- gaseous Al(C5Me5)Me, name: methyl(pentamethylcyclopentadienyl)aluminium: ωB97M-V//ωB97X-D3(BJ) Al 3s share of the orbital emptied by vertical ionization 36 %, Al 3p share of the orbital emptied by vertical ionization 28 %, C 2p share of the orbital emptied by vertical ionization 23 %, C 2s share of the orbital emptied by vertical ionization 5 %, share of the orbital emptied by vertical ionization that lies outside the free atoms' occupied shells 5 %, root-mean-square radius of the orbital emptied by vertical ionization 2.1 Å
- gaseous Al(dmae), name: (2-dimethylaminoethoxo)aluminium: ωB97M-V//ωB97X-D3(BJ) Al 3s share of the orbital emptied by vertical ionization 56 %, Al 3p share of the orbital emptied by vertical ionization 21 %, N 2p share of the orbital emptied by vertical ionization 7 %, O 2p share of the orbital emptied by vertical ionization 4 %, C 2p share of the orbital emptied by vertical ionization 4 %, root-mean-square radius of the orbital emptied by vertical ionization 1.8 Å
- gaseous AlF2, name: aluminium difluoride: ωB97M-V//ωB97X-D3(BJ) Al 3s share of the orbital emptied by vertical ionization 62 %, Al 3p share of the orbital emptied by vertical ionization 16 %, F 2p share of the orbital emptied by vertical ionization 14 %, share of the orbital emptied by vertical ionization that lies outside the free atoms' occupied shells 6 %, root-mean-square radius of the orbital emptied by vertical ionization 1.5 Å
- gaseous AlMe(OH2), name: aqua(methyl)aluminium: ωB97M-V//ωB97X-D3(BJ) Al 3s share of the orbital emptied by vertical ionization 43 %, Al 3p share of the orbital emptied by vertical ionization 26 %, C 2p share of the orbital emptied by vertical ionization 18 %, H 1s share of the orbital emptied by vertical ionization 4 %, share of the orbital emptied by vertical ionization that lies outside the free atoms' occupied shells 5 %, root-mean-square radius of the orbital emptied by vertical ionization 1.9 Å
- gaseous AlEtCl, name: chloro(ethyl)aluminium: ωB97M-V//ωB97X-D3(BJ) Al 3s share of the orbital emptied by vertical ionization 33 %, Al 3p share of the orbital emptied by vertical ionization 31 %, C 2p share of the orbital emptied by vertical ionization 15 %, Cl 3p share of the orbital emptied by vertical ionization 9 %, share of the orbital emptied by vertical ionization that lies outside the free atoms' occupied shells 7 %, root-mean-square radius of the orbital emptied by vertical ionization 1.9 Å
- gaseous AlCl(NEt2), name: chloro(diethylamido)aluminium: ωB97M-V//ωB97X-D3(BJ) Al 3s share of the orbital emptied by vertical ionization 42 %, Al 3p share of the orbital emptied by vertical ionization 28 %, Cl 3p share of the orbital emptied by vertical ionization 12 %, N 2p share of the orbital emptied by vertical ionization 6 %, share of the orbital emptied by vertical ionization that lies outside the free atoms' occupied shells 6 %, root-mean-square radius of the orbital emptied by vertical ionization 1.8 Å
- gaseous Al(EtCp), name: (ethylcyclopentadienyl)aluminium: ωB97M-V//ωB97X-D3(BJ) Al 3s share of the orbital emptied by vertical ionization 73 %, Al 3p share of the orbital emptied by vertical ionization 16 %, C 2p share of the orbital emptied by vertical ionization 8 %, root-mean-square radius of the orbital emptied by vertical ionization 1.8 Å
- gaseous Al(NMe2), name: (dimethylamido)aluminium: ωB97M-V//ωB97X-D3(BJ) Al 3s share of the orbital emptied by vertical ionization 57 %, Al 3p share of the orbital emptied by vertical ionization 19 %, N 2p share of the orbital emptied by vertical ionization 11 %, N 2s share of the orbital emptied by vertical ionization 4 %, root-mean-square radius of the orbital emptied by vertical ionization 1.7 Å
- gaseous Al(allyl), name: (allyl)aluminium: ωB97M-V//ωB97X-D3(BJ) Al 3s share of the orbital emptied by vertical ionization 63 %, C 2p share of the orbital emptied by vertical ionization 18 %, Al 3p share of the orbital emptied by vertical ionization 15 %, root-mean-square radius of the orbital emptied by vertical ionization 1.9 Å
- gaseous AlCl(SH), name: chloro(sulfanyl)aluminium: ωB97M-V//ωB97X-D3(BJ) Al 3s share of the orbital emptied by vertical ionization 42 %, Al 3p share of the orbital emptied by vertical ionization 23 %, S 3p share of the orbital emptied by vertical ionization 18 %, Cl 3p share of the orbital emptied by vertical ionization 11 %, share of the orbital emptied by vertical ionization that lies outside the free atoms' occupied shells 7 %, root-mean-square radius of the orbital emptied by vertical ionization 1.9 Å